At the r2SCAN with HSE06 band edges level, substitutional Ba on the Te site (Ba(Te)) in alpha-TeO2 (P41212, #92) (Δμ_i = 0 for all elements, relative to the elemental phases) (remark: not checked against measurements) shows a defect formation energy with E_F halfway between the VBM and CBM of -4.17 eV and a stable charge state q at midgap E_F of -2 e.

According to rev-vdW-DF2//r2SCAN+rVV10, the etch step *GaCl + HCl(g) → *GaCl-Cl + H (on 1 N), where Cl is shared with Ga and Ga (HCl splitting its H-Cl bond) on GaN(0001), with three Cl for every four top Ga atoms (at a site where one Ga atom starts bonded to N at 1.94, N at 1.95, N at 1.97, Cl at 2.17 Å, 1.05 nm² cell) (remark: not checked against measurements; a higher saddle may lie on the way; a lower path may exist; the polar slab has an unscreened field; the saddle covers only a later part of the step; the saddle covers only part of the step) has a reverse reaction barrier of 0.98 eV.

At the HSE06 on r2SCAN geometries level, AlP (F-43m) with Sn on 3.12% of the Al sites (7.6×10²⁰ cm⁻³) (periodic array of neutral dopants, at the undoped r2SCAN lattice, no spin-orbit coupling) (remark: not checked against measurements) shows an E_F − E_C (undoped host with the same number of electrons in jellium) of 0.369 eV.

At the optB88-vdW//rev-vdW-DF2 level, AlH(CH3)2 adsorbed on Al/Ni-terminated NiAl(110) precovered with 3.0 (EtCp) per nm² (1.64 nm² of surface per periodic cell) (remark: the same calculation in rev-vdW-DF2 missed its lab check on clean surfaces) shows a surface binding energy of the adsorbate, E_b (negative if bound) of -1.28 eV.